Computed values

Formula & Symmetry & System & Method & Result & observed \\
\hline
Ag2FeSiS4 & Pc & spins up-down-up-down & PBEsol & electronic DOS in a window of about ±0.4 eV centered on the Fermi energy 0.337 states/eV per atom; largest on-site spin moment 3.086 μ_B; ΔE vs. the FM-start solution -8.751 meV per Fe atom & - \\
wurtzite zinc sulfide & P6₃mc, no. 186 & -1.5% biaxial strain in the (11-20) plane & HSE06 & calculated VBM–CBM gap 3.46 eV & unstrained ZnS (2H, P63mc): band gap 3.91 eV (2 K, gap at Gamma) \\
SrZrBiSbO₈ & Cm, no. 8 & - & vdW-DF3-opt1 & calculated VBM–CBM gap 0.50 eV & - \\
Co2MnGa & P4/mmm & P4/mmm order with 33% unlike pairs & PBEsol+DMFT & largest screened d-shell local moment in the paramagnetic phase 3.417 μ_B; max. d-shell μ_inst 3.607 μ_B & - \\
iron(III) iodide (FeI₃) & R3̄, no. 148 & - & rVV10 & magnetic moment per atom 0.25 μ_B/atom & - \\
Ba₆MgCu & I4/mmm, no. 139 & - & r2SCAN & bulk modulus K 11 GPa & - \\
TiTa2Ge6 & C222 & +0.8% uniaxial strain along [001] & PBEsol & electronic DOS in a window of about ±0.2 eV centered on the Fermi energy 0.273 states/eV per atom; uniaxial stress (tension positive) 2.862 GPa & - \\
PrGaO3 & Pm-3m & - & PBEsol & R at 589 nm 19.76 %; refractive index at 589 nm 2.593; k at 589 nm 0.124; refractive index at 193 nm 2.784; k at 193 nm 1.019 & - \\